Calculations on Cs2LiRuI6 (space group P-3m1) with HSE06 yield a computed E_gap of 1.77 eV.